Simulation summary

1T-PtS$_2$
functional: r²SCAN+rVV10 and r²SCAN
strongest infrared line: 310 cm-1
strongest infrared line's intensity: 409 km/mol
total infrared intensity: 409 km/mol
highest polar longitudinal frequency: 328 cm-1

magnesium indium gallium oxide MgInGaO$_4$ [R3m, #160]
functional: r²SCAN
strongest infrared line: 523 cm-1
strongest infrared line's intensity: 1285 km/mol
total infrared intensity: 4164 km/mol
highest polar longitudinal frequency: 683 cm-1

LiSrAl3N4 [P-1]
functional: r²SCAN
strongest infrared line: 689 cm-1
strongest infrared line's intensity: 1313 km/mol
total infrared intensity: 8895 km/mol
highest polar longitudinal frequency: 871 cm-1

barium iron tantalum oxide Ba$_2$FeTaO$_6$ [Fm-3m, #225]
functional: r²SCAN+U and HSE06
strongest infrared line: 184 cm-1
strongest infrared line's intensity: 10343 km/mol
total infrared intensity: 13755 km/mol
highest polar longitudinal frequency: 685 cm-1

iron vanadium oxide Fe$_2$V$_2$O$_7$ [C2/m, #12]
functional: r²SCAN+U and HSE06
strongest infrared line: 729 cm-1
strongest infrared line's intensity: 3964 km/mol
total infrared intensity: 16899 km/mol
highest polar longitudinal frequency: 1002 cm-1

erbium beryllium chromium sulfide Er$_3$BeCrS$_7$ [P6$_3$, #173]
functional: r²SCAN and PBEsol+U
strongest infrared line: 509 cm-1
strongest infrared line's intensity: 882 km/mol
total infrared intensity: 5554 km/mol
highest polar longitudinal frequency: 554 cm-1

scandium aluminum molybdenum oxide Sc$_2$AlMoO$_6$ [R3, #146]
functional: r²SCAN+U and HSE06
strongest infrared line: 439 cm-1
strongest infrared line's intensity: 3422 km/mol
total infrared intensity: 10033 km/mol
highest polar longitudinal frequency: 749 cm-1

defect chalcopyrite HgAl$_2$Se$_4$ [I-4, #82]
functional: r²SCAN
strongest infrared line: 332 cm-1
strongest infrared line's intensity: 644 km/mol
total infrared intensity: 2169 km/mol
highest polar longitudinal frequency: 392 cm-1

calcium gallium tantalum oxide CaGaTaO$_5$ [C2/c, #15]
functional: r²SCAN
strongest infrared line: 545 cm-1
strongest infrared line's intensity: 1593 km/mol
total infrared intensity: 8822 km/mol
highest polar longitudinal frequency: 824 cm-1

Tl2SnS3 [C2/m]
functional: r²SCAN+rVV10 and r²SCAN
strongest infrared line: 348 cm-1
strongest infrared line's intensity: 390 km/mol
total infrared intensity: 2130 km/mol
highest polar longitudinal frequency: 380 cm-1

gadolinium yttrium oxide Gd$_3$Y$_{13}$O$_{24}$ [C2, #5]
functional: r²SCAN and HSE06
strongest infrared line: 355 cm-1
strongest infrared line's intensity: 4140 km/mol
total infrared intensity: 33546 km/mol
highest polar longitudinal frequency: 626 cm-1

Y3MgAlS7 [P63]
functional: r²SCAN
strongest infrared line: 257 cm-1
strongest infrared line's intensity: 1044 km/mol
total infrared intensity: 6496 km/mol
highest polar longitudinal frequency: 499 cm-1

NaSm3GeS7 [P63]
functional: r²SCAN
strongest infrared line: 236 cm-1
strongest infrared line's intensity: 1639 km/mol
total infrared intensity: 4952 km/mol
highest polar longitudinal frequency: 438 cm-1

magnesium manganese tin oxide Mg$_2$MnSnO$_6$ [R3, #146]
functional: r²SCAN+U and HSE06
strongest infrared line: 466 cm-1
strongest infrared line's intensity: 2134 km/mol
total infrared intensity: 8751 km/mol
highest polar longitudinal frequency: 750 cm-1

Sn(SO$_4$)$_2$·2H$_2$O [P2$_1$/c, #14]
functional: r²SCAN+rVV10 and r²SCAN
strongest infrared line: 2979 cm-1
strongest infrared line's intensity: 5791 km/mol
total infrared intensity: 21929 km/mol
highest polar longitudinal frequency: 3105 cm-1

magnesium niobium oxide Mg$_3$Nb$_6$O$_{11}$ [P-3m1, #164]
functional: r²SCAN
strongest infrared line: 604 cm-1
strongest infrared line's intensity: 4470 km/mol
total infrared intensity: 18303 km/mol
highest polar longitudinal frequency: 731 cm-1

PbCu(SO4)(OH)2 [P21/m]
functional: r²SCAN+rVV10 and HSE06
strongest infrared line: 3013 cm-1
strongest infrared line's intensity: 3221 km/mol
total infrared intensity: 9939 km/mol
highest polar longitudinal frequency: 3574 cm-1

barium strontium molybdenum nitride BaSr$_2$MoN$_4$ [Pmn2$_1$, #31]
functional: r²SCAN
strongest infrared line: 637 cm-1
strongest infrared line's intensity: 2571 km/mol
total infrared intensity: 8401 km/mol
highest polar longitudinal frequency: 849 cm-1

LiCa$_3$SbO$_6$ [R-3c, #167]
functional: r²SCAN
strongest infrared line: 240 cm-1
strongest infrared line's intensity: 1501 km/mol
total infrared intensity: 7331 km/mol
highest polar longitudinal frequency: 728 cm-1

Ca₂TiMoO₆ [No. 2]
functional: r²SCAN+U and HSE06
strongest infrared line: 82 cm-1
strongest infrared line's intensity: 1642 km/mol
total infrared intensity: 16348 km/mol
highest polar longitudinal frequency: 744 cm-1

MgNi$_2$TeO$_6$ [P2$_1$/c, #14]
functional: r²SCAN+U and HSE06
strongest infrared line: 423 cm-1
strongest infrared line's intensity: 574 km/mol
total infrared intensity: 5954 km/mol
highest polar longitudinal frequency: 809 cm-1

strontium zinc fluoride Sr$_4$Zn$_3$F$_{14}$ [P-62m, #189]
functional: r²SCAN
strongest infrared line: 257 cm-1
strongest infrared line's intensity: 650 km/mol
total infrared intensity: 4502 km/mol
highest polar longitudinal frequency: 499 cm-1

scandium chromium vanadium oxide ScCrV$_2$O$_6$ [P1, #1]
functional: r²SCAN+U and HSE06
strongest infrared line: 479 cm-1
strongest infrared line's intensity: 1645 km/mol
total infrared intensity: 10323 km/mol
highest polar longitudinal frequency: 756 cm-1

iron titanium oxide FeTiO$_3$ [P1, #1]
functional: r²SCAN+U and HSE06
strongest infrared line: 283 cm-1
strongest infrared line's intensity: 902 km/mol
total infrared intensity: 6015 km/mol
highest polar longitudinal frequency: 777 cm-1

orthorhombic CaCl$_2$ [Pnnm, #58]
functional: r²SCAN+rVV10 and r²SCAN
strongest infrared line: 228 cm-1
strongest infrared line's intensity: 239 km/mol
total infrared intensity: 664 km/mol
highest polar longitudinal frequency: 325 cm-1

gadolinium aluminum oxide Gd$_4$Al$_4$O$_{11}$ [Pm, #6]
functional: r²SCAN and PBEsol
strongest infrared line: 406 cm-1
strongest infrared line's intensity: 2277 km/mol
total infrared intensity: 18065 km/mol
highest polar longitudinal frequency: 742 cm-1

double perovskite La$_2$MgIrO$_6$
functional: PBEsol+U
strongest infrared line: 387 cm-1
strongest infrared line's intensity: 942 km/mol
total infrared intensity: 8313 km/mol

Li$_2$EuSiO$_4$ [P3$_1$21, #152]
functional: PBEsol+U
strongest infrared line: 873 cm-1
strongest infrared line's intensity: 677 km/mol
total infrared intensity: 4554 km/mol
highest polar longitudinal frequency: 946 cm-1

Sr$_2$PdTeO$_6$ [C2/m, #12]
functional: r²SCAN
strongest infrared line: 634 cm-1
strongest infrared line's intensity: 1403 km/mol
total infrared intensity: 6564 km/mol
highest polar longitudinal frequency: 729 cm-1

MnPS$_3$ [R-3, #148]
functional: PBEsol+U
strongest infrared line: 557 cm-1
strongest infrared line's intensity: 951 km/mol
total infrared intensity: 1561 km/mol
highest polar longitudinal frequency: 588 cm-1

PbTeO$_3$ [P4$_1$, #76]
functional: r²SCAN
strongest infrared line: 643 cm-1
strongest infrared line's intensity: 1608 km/mol
total infrared intensity: 4047 km/mol
highest polar longitudinal frequency: 761 cm-1

full-Heusler Ba$_2$AuSb
functional: r²SCAN+rVV10 and r²SCAN
strongest infrared line: 103 cm-1
strongest infrared line's intensity: 793 km/mol
total infrared intensity: 815 km/mol
highest polar longitudinal frequency: 130 cm-1